DFT results

## (11-20) Ru5RhPt2 surface (P3m1, No. 156), 5.4 Å slab
r²SCAN results
surface energy: 3.0 J/m²

## (0 0 1) Ca2AgN surface (Cmcm, No. 63), 7.3 Å slab
HSE12+SOC results
remark: doubtful: it includes the strain energy of another functional's geometry
surface energy: 0.6 J/m²